Computed values

formula; system; theory; remark; result
trivalent carbon defect bonded to three silicon atoms near the interface of SiO2 on the polar faces of 4H-SiC; 0.8 Å into the 4H-SiC from interface 2, the C face, (000-1), of 4H-SiC against SiO2, total charge 0, reaction: C-H + H2O → C-OH + H2; RPBE; "one path at one site in one model; not checked against measurements"; "relative energy of the transition structure (zero: neutral passivated defect alone + gaseous H2O) 6.55 eV; FS energy vs. lone neutral passivated center and H2O(g) 2.87 eV"
Si_2O≡Si dangling bond near the interface in Si(001)/SiO2/HfO2; 0.5 Å into the Si from interface 4, the lower (001) face of Si against SiO2, total charge 0, reaction: Si-H + H2O → Si-OH + H2; HISS; "one path at one site in one model; not checked against measurements"; relative energy of the transition structure (zero: neutral passivated defect alone + gaseous H2O) 1.30 eV
Si4O5N2 on Si(001); Si dangling bond (backed by three Si, a model of the Pb1 centre) near the interface, 1.0 Å into the Si from interface 2, total charge 0, reaction: among the atoms of Si-F + H2O, a step that breaks Si-F and Si-O and forms Si-O and Si-F; HSE06; "one path at one site in one model; a more direct path may be much lower; not checked against measurements"; relative energy of the transition structure (zero: neutral passivated defect alone + gaseous H2O) 2.31 eV
Si dangling bond back-bonded to three O atoms near the interface of SiO2 on Si0.75Ge0.25(001) strained to Si; 3.6 Å into the amorphous SiO2 from interface 2, total charge 0, reaction: Si-H + H2O → Si-OH + H2; HSE06; "one path at one site in one model; an end point may not be fully relaxed; not checked against measurements"; relative energy of the transition structure (zero: neutral passivated defect alone + gaseous H2O) 1.44 eV